Computed values

Compound & Symmetry & Theory & G-modulus [GPa] & Young modulus [GPa] & Negative ratio of transverse to axial strain & Density [g/cm3] & Bulk modulus [GPa] & A^U \\
\hline
CuSn4S8 & F-43m & r²SCAN & 26.6 & 69.1 & 0.30 & 4.56 & 57.9 & 1.1 \\
SmMoO₄F & P2₁/c & r²SCAN & 35.6 & 93.6 & 0.32 & 5.30 & 84.9 & 0.25 \\